DFT results

Formula & Case & Functional & Remark & Result \\
\hline
bond cleavage in CH$_3$C(CH)CH* yielding CH$_3$C(C)CH* + H* on ε-TaN(10$\bar{1}$1) terminated by N atoms & - & rev-vdW-DF2 & the barrier may be far too high, as the path may not begin at the reactant's lowest pose & C-H bond length in the transition state (breaking bond) 1.60 Å; magnitude of the TS imaginary frequency with the slab atoms held fixed 837 cm^-1; net charge on the adsorbate at the saddle point (Bader partitioning) -0.86 e; E$_{ZPE}$(TS) − E$_{ZPE}$(IS) -0.13 eV \\
a-In–Ga–Zn–O with cation ratio In:Ga:Zn = 2:1:3 & O atom (bonded to 3 In and 1 Zn; 3.60 Å from the defect) at interstitial H (charge -1; as H on metal; nearest metals Zn at 1.6 Å, Zn at 1.7 Å, In at 2.9 Å, In at 3.1 Å and Zn at 3.3 Å) & LAK on r2SCAN geometries & such values missed their lab check; a learned potential made the glass; usually not the lowest form at this charge & NQCC C_Q for ¹⁷O 2.95 MHz \\